polar dissociation of an isolated IrO2H2 molecule to IrO2H⁺ and H⁻ by electron impact
functional: B2GP-PLYP-D3(BJ)//ωB97X-D3(BJ)
remark: not checked against measurements
thermodynamic energy threshold E_thr at 0 K: 11.98 eV

MoOI4(a) → MoI4(a) + O(a) on the Mo(321) facet
functional: harmonic transition-state theory on RPBE//rev-vdW-DF2
remark: only an estimate, as no saddle converged; further bonds break past the saddle
200 °C forward rate constant, log10(k/s⁻¹): 11.5
300 °C forward rate constant, log10(k/s⁻¹): 11.7
400 °C forward rate constant, log10(k/s⁻¹): 11.8
lg(k_rev/s⁻¹) at 300 °C, site-normalised, unit coverages: 8.5
reactive sticking coefficient at 300 °C (log10): 0.0

*SiCl2 → *SiCl + *Cl on CoSi2(111) (Si-terminated)
functional: optB88-vdW//rev-vdW-DF2
remark: not checked against measurements
ΔE of reaction with adsorbates at infinite separation: 0.20 eV

gaseous CoI(CO), name: carbonyliodocobalt
functional: PBE0-D3(BJ)//ωB97X-D3(BJ)
remark: not checked against measurements; the double hybrid and the other functionals disagree
IP_vert: 8.51 eV

bare (0001) surface of α-Al2O3, intact adsorbed N2, adsorption density 0.73 nm⁻²
functional: r²SCAN on r²SCAN+rVV10 geometries
ΔVL on adsorption with respect to the adsorbate-free substrate: -0.34 eV

ZnInGaO4 [R3m], Si dopant on an In site (SiIn), modeled as ordered, q = +1 defects at 1E20/cm³, 300 K, single-mode relaxation-time approximation, no phonon scattering by electrons or holes
functional: r²SCAN + T-matrix and Boltzmann transport
remark: this method missed its lab check on dopants that give free carriers; the defect's scattering is probably a little low; the real, disordered material conducts heat much less well
phonon frequency f_50 at 50% of the accumulated κ_ph: 1.6 THz
phonon MFP Λ at κ_cum/κ_L = 50%: 220 nm

amorphous InGaZnO_x (In/Ga/Zn molar ratio 3/2/1), O atom (bonded to 2 In, 1 Ga and 2 Zn; to 2 In, 1 Ga and 1 Zn without the defect; 3.01 Å from the defect) at interstitial H (charge -1; as a hydroxyl; nearest metals Ga at 2.3 Å, Zn at 2.5 Å, Ga at 2.6 Å, In at 2.8 Å and In at 2.8 Å)
functional: r2SCAN meta-GGA
remark: not checked against measurements; a learned potential made the glass; metals trap two of the electrons, and in HSE06 such forms are almost never as stable as charge +1; includes a lasting rearrangement of the glass; without the cell's charged background, about 0.2 eV higher per unit of positive charge; with the core hole its sign may differ
ΔE_B(O 1s, initial state) with respect to the pristine-film O average: 0.27 eV
initial-state contribution to the O 1s binding energy shift, referenced to the same atom with no defect present: 0.16 eV

ionizing collision of an electron with a free WH2Cl molecule producing WHCl + H⁺ + 2e
functional: PBE0-D3(BJ)//ωB97X-D3(BJ)
remark: not checked against measurements
thermodynamic energy threshold E_thr at 0 K: 16.50 eV

otherwise H-covered AlN(0001), reaction NH2* + H* → NH3(g) (recombinative desorption) at two neighbouring top atoms (Al-NH2 and Al-H), H on three top atoms in four, 1.00 nm² cell
functional: HSE06-D3(BJ)//r²SCAN+rVV10
remark: not checked against measurements; the surface rearranged as it relaxed
energy of reaction including desorption of the gaseous product: 4.27 eV

a shorted capacitor of tetragonal (P4mm) BaTiO3 (001) between Ir-ended IrAl(001) electrodes, 17 cation planes thick, ending in BaO, CsCl-type IrAl strained to fit the film, abrupt single-domain model
functional: PBEsol with a finer k-mesh on r²SCAN+rVV10 geometries
remark: the same calculation in r2SCAN+rVV10 missed its lab check; the electrode is strained by up to 6.2%; carriers spilled into the film in r2SCAN+rVV10, so barriers and fields reflect a pinned band edge, not the interface; includes any change in the interface's bonding
Δφ_Bn on switching P from pointing toward the electrode to pointing away from it: -0.82 eV

β-Si3N4(0001) with 6.0 NH2 and 6.0 NH per nm², band of the N-H stretch of weakly hydrogen-bonded NH2 bonded to Hf and Si (one mode per cell) at the reacting site before the step N-HfCl3* + NH3 → N-HfCl2(NH2)* + HCl (earlier: HfCl4 binds at N-H and loses Cl as HCl), 1.5 nm² cell
functional: r²SCAN+rVV10
remark: not checked against measurements
infrared intensity I_⊥ (per cell, field perpendicular to the surface plane): 30 km/mol

RuAl [Pm-3m], free-standing 0.45 nm thick (100) film, 3-layer slab, Al-terminated on both sides
functional: r2SCAN meta-GGA
remark: magnetic here, unlike the bulk, perhaps spuriously
largest local magnetic moment on any atom: 0.14 Bohr magnetons
minimum local magnetic moment (negative if antiparallel to the largest): 0.03 Bohr magnetons
sum of local magnetic moments per 3-atom cell: 0.20 Bohr magnetons

amorphous HfO2 film surface with an areal OH density of 6.7/nm², HfI4 adsorbed on a full inhibitor layer of aniline (bound by aniline + OH* → C6H6N* + H2O; 4.2 per nm²), simulation cell cross-section 1.19 nm²
functional: rev-vdW-DF2//r²SCAN+rVV10
remark: not checked against measurements; one patch of a glass that a learned potential made
molecular adsorption energy, E(surface + molecule) − E(surface) − E(molecule): -0.49 eV

Ca2Pd3Ge [R-3m]
functional: RPBE
remark: not checked against measurements
spin-summed Fermi surface area: 14.7 Å⁻²
⟨v_F⟩: 6.85 ×10⁵ m/s
Fermi-level DOS per atom: 0.291 states/(eV atom)

pristine (100) surface of TiN, reaction [C4H9O3P]H* + Ru(EtCp)2 → [C4H9O3P]Ru(EtCp)* + EtCpH (Ru(EtCp)2 = bis(ethylcyclopentadienyl)ruthenium) at a full inhibitor layer of butylphosphonic acid (bound by BuPO3H2 → PC4H10O3* + ½ H2; 5.6 per nm²), simulation cell cross-section 1.78 nm²
functional: optB88-vdW//r²SCAN+rVV10
remark: not checked against measurements; from a constrained structure, not a true saddle
saddle-point energy relative to the isolated reactants: 8.80 eV

reaction Ru(acac)3(g) + 3/4 AlH3(N(CH3)3)(g) → Ru(s) + 3/4 AlH3(g) + Hacac(g) + 19/4 C2H4(g) + 2 CO2(g) + 3/4 HCN(g), Hacac: acetylacetone (enol), acac: acetylacetonate
functional: ωB97M(2) with measured sublimation enthalpies
remark: the same calculation in ωB97M-V missed its lab check
298 K reaction enthalpy: 4.08 eV

perovskite CaZrO3, (001) film at +2% biaxial strain, space group P21/m, pseudocubic axes a ≤ b
functional: DFT-LDA
remark: the same calculation in r2SCAN+rVV10 missed its lab check; r2SCAN+rVV10 missed a lab check of how strain shifts anatase's soft mode
soft-mode frequency (E ∥ a): 111 cm-1
polar soft-mode frequency ω_SM along b: 55 cm-1
soft-mode wavenumber along c: 166 cm-1
soft-mode dielectric strength normalised to the sum over all polar phonons (E ∥ a): 0.35
relative contribution of the soft mode to the lattice dielectric constant along b: 0.84
fractional soft-mode contribution to ε_ion along c: 0.11

an O vacancy near the interface of amorphous HfO2 on monolayer WSe2, 3.5 Å into the amorphous HfO2 from interface 2, at a site bonded to 4 Hf
functional: r²SCAN+rVV10
remark: one site in one model; not converged with the cell's size; a lower structure may be missing; the same calculation in HSE06 missed its lab check
U_eff (q = +1): -0.67 eV

gaseous Mo(NtBu)2H⁻, triplet, anion of: bis(tert-butylimido)hydridomolybdenum
functional: r²SCAN-D4//ωB97X-D3(BJ)
remark: the singlet is spin-contaminated, so the true gap may differ much; a ground state's spin is unsure
singlet–triplet splitting ΔE_ST (singlet minus triplet, no ZPE): 0.09 eV

amorphous TiO2 film surface with an areal OH density of 4.1/nm², reaction O-H* + Hf(NMe2)4 → O-Hf(NMe2)3* + HNMe2 (Hf(NMe2)4 = tetrakis(dimethylamido)hafnium) at a full inhibitor layer of ethanol (bound by EtOH + OH* → C2H5O* + H2O; 4.1 per nm²), less one molecule per cell,, simulation cell cross-section 1.46 nm²
functional: r²SCAN+rVV10
remark: not checked against measurements; one patch of a glass that a learned potential made
saddle-point energy relative to the isolated reactants: -0.59 eV
activation barrier from the adsorbed state: 1.19 eV
inhibitor-induced shift in transition-state energy (inhibited minus uninhibited surface, each at its best site): 1.60 eV
reaction energy from the separated reactants to the adsorbed products: -2.37 eV
reaction energy from the separated reactants to the separated products: -1.54 eV

amorphous gallium zinc oxide with an atomic Ga:Zn ratio of 2:1, Ga atom (with a share of the trapped electrons; neighbours O at 1.85, 1.88 and 1.93 Å; nearest metal Ga at 2.64 Å; 1.61 Å from the defect) at an O vacancy (charge 0; the missing O was bonded to 3 Ga; nearest metals Ga at 1.4 Å, Ga at 1.6 Å, Ga at 2.3 Å, Zn at 3.2 Å and Ga at 3.3 Å)
functional: HSE06 on r²SCAN geometries
remark: such values missed their lab check; a learned potential made the glass
⁷¹Ga quadrupole coupling C_Q (eQV_zz/h): -19.7 MHz
η_Q: 0.41

amorphous InGaZnO_x (In/Ga/Zn molar ratio 1/1/4), Zn atom (bonded to 4 O and 1 H; to 4 O without the defect; 1.79 Å from the defect) at an O vacancy holding two H (charge +2; as one H on metal and a hydroxyl; the missing O was bonded to 4 Zn; nearest metals Zn at 2.0 Å, Zn at 2.3 Å, Zn at 2.3 Å, Zn at 2.3 Å and Zn at 3.5 Å)
functional: HSE06 on r²SCAN geometries
remark: such values missed their lab check; a learned potential made the glass
⁶⁷Zn C_Q: 14.1 MHz

gas-phase reaction IrF → Ir + F
functional: a collision-limit estimate on ωB97M(2)//PBE0-D3(BJ)
remark: not checked against measurements; spin-orbit coupling is treated only roughly
log10 of an upper bound on the high-pressure rate constant in s⁻¹ at 200 °C: -25.9
log10 of an upper bound on the high-pressure rate constant in s⁻¹ at 300 °C: -18.7
log10 of an upper bound on the high-pressure rate constant in s⁻¹ at 400 °C: -13.6

amorphous In-Zn oxide (In:Zn = 1:3), 54 Zn atoms, defect-free, quenched sample 3
functional: r2SCAN meta-GGA
remark: not checked against measurements; a learned potential made the glass
initial-state Zn 1s XPS shift (std. dev. over atoms): 0.31 eV
min. Zn 1s ΔE_B (initial state, vs. mean): -0.77 eV
highest Zn 1s binding energy shift from the atoms' average in the initial-state approximation: 0.88 eV

gaseous ZnFCl
functional: PBE0-D3(BJ)
μ: 0.60 D
E(HOMO): -9.45 eV
computed HOMO-LUMO energy gap: 7.65 eV
E_ZPVE: 8.5 kJ/mol
S°(298 K): 269 J/(mol K)
harmonic IR peak position of the most intense band: 716 cm-1

gas-phase dissociative ionization e⁻ + SiHMeCl → SiHMe + Cl⁺ + 2 e⁻
functional: CCSD(T)//ωB97X-D3(BJ)
remark: not checked against measurements
thermodynamic energy threshold E_thr at 0 K: 16.59 eV

amorphous SiO2 (4.1 OH per nm²) with Mo(NtBu)2(NMe2)2 chemisorbed at a surface O-H site as O-Mo(NtBu)2(NMe2)* after loss of one dimethylamine molecule, reaction Mo(NtBu)2(NMe2)* + H2 → MoH(NtBu)(NHtBu)(NMe2)*, at a gas pressure of 10 Pa, in a 1.45 nm² simulation cell
functional: transition-state theory on rev-vdW-DF2//r²SCAN+rVV10
remark: not checked against measurements; one patch of a glass that a learned potential made; the slab has a lower form; with estimated vibrations
log10 of the forward rate constant from the adsorbed state (s⁻¹) at 250 °C: -3.4

MeCHO adsorbed on Si(100)-(2×1), with one H on each dimer atom, non-dissociative adsorption, θ = 0.85 nm⁻²
functional: ωB97M-V//r²SCAN+rVV10
remark: not checked against measurements; at best metastable, as a reacted form is lower in r2SCAN+rVV10
E_ads (negative for stable adsorption): -0.38 eV

system of two uncharged Ru atoms in free space, lowest electronic state found, relative to the separated-atom limit
functional: scalar-relativistic MP2
remark: not checked against measurements
interaction energy at a separation of 0.5 Å: 2782.1 eV
interaction energy at a separation of 0.6 Å: 1584.5 eV
interaction energy at a separation of 0.7 Å: 930.1 eV
interaction energy at a separation of 0.8 Å: 536.6 eV
interaction energy at a separation of 0.9 Å: 310.6 eV
interaction energy at a separation of 1 Å: 182.4 eV

In2O3 in the amorphous state, In atom (neighbours O at 2.13, 2.15, 2.16 and 2.17 Å; H at 1.89 Å; nearest metal In at 3.25 Å; 1.89 Å from the defect) at an O vacancy holding two H (charge 0; as two H on metals; the missing O was bonded to 4 In; nearest metals In at 2.1 Å, In at 2.4 Å, In at 2.7 Å, In at 2.8 Å and In at 3.5 Å)
functional: r2SCAN meta-GGA
remark: not checked against measurements; a learned potential made the glass; includes a lasting rearrangement of the glass; with the core hole its sign may differ
ΔE_B(In 1s, initial state) with respect to the pristine-film In average: 0.75 eV
initial-state contribution to the In 1s binding energy shift, referenced to the same atom with no defect present: 0.58 eV

isolated slab with 5 metal-atom layers built from bulk ferroelectric Pca21 Hf0.5Zr0.5O2 in the (111) orientation, polarization along c, alternating Hf/Zr cation planes, 45 Å² surface cell with 1 O added per face in a peroxo configuration
functional: r²SCAN+rVV10
remark: not checked against measurements
interlayer relaxation between cation layers 1 and 2 relative to the bulk (numbered from the positive polar surface): 1.3 %
interlayer relaxation between cation layers 2 and 3 relative to the bulk (numbered from the positive polar surface): 0.5 %
interlayer relaxation between cation layers 3 and 4 relative to the bulk (numbered from the positive polar surface): 0.5 %
interlayer relaxation between cation layers 4 and 5 relative to the bulk (numbered from the positive polar surface): 0.8 %

gaseous MoCpH2⁺, triplet, rearranged, cation of: (cyclopentadienyl)dihydridomolybdenum
functional: ωB97X-D3(BJ)
d_min(Mo–C): 2.237 Å
d_min(Mo–H): 1.835 Å